First-principles data

DFT-PBE run on InAlAsSb (P3m1) finished: lattice constant a = 4.351 Å, lattice constant c = 7.239 Å, density = 4.735 g/cm³, mean distance to the nearest neighbour = 2.646 Å
r2SCAN+rVV10 run on rock salt sodium bromide, uniaxial strain ∥ [001]: +3% finished: energy relative to the unstrained cell = 2.089 meV/atom, uniaxial stress, positive in tension = 1.133 GPa